First-principles data

Q: What does TASK give for V_O–Cl complex near the a-SiO2/a-InGaZnO4 interface (0.8 Å into the amorphous InGaZnO4 from interface 1) (remark: one site in one model; one charge is only metastable; the glass itself may hold the carrier; involves a charge at which the stack's own anions bond to each other; the same calculation in HSE06 missed its lab check)?
A: The trap energy ET − EV for the +3/+2 transition, with respect to the a-InGaZnO4 valence band is -0.86 eV.

Task: estimate the TASK result for a complex of an O vacancy and 2 substitutional La (replacing 2 neighboring Hf) close to the amorphous HfO2/amorphous InGaZnO4 interface (5.7 Å into the amorphous HfO2 from interface 1) (remark: one site in one model; a metastable level in HSE06; the same calculation in HSE06 missed its lab check).
Answer: trap energy ET − EV for the +1/0 transition, with respect to the a-InGaZnO4 valence band 0.56 eV

Task: estimate the HISS result for nitrogen on the oxygen site near the interface of a-Al2O3 on a-InGaZnO4 (0.6 Å into the amorphous InGaZnO4 from interface 2, at a site bonded to 1 Al + 1 Ga + 1 In) (remark: one site in one model; a metastable level in HSE06; includes a wider rearrangement of the stack; not converged with the cell's size; an unsure charge correction; the same calculation in HSE06 missed its lab check).
Answer: trap energy ET − EV for the +3/+2 transition, with respect to the a-InGaZnO4 valence band 2.08 eV and trap energy ET − EV for the +2/+1 transition, with respect to the a-InGaZnO4 valence band 1.42 eV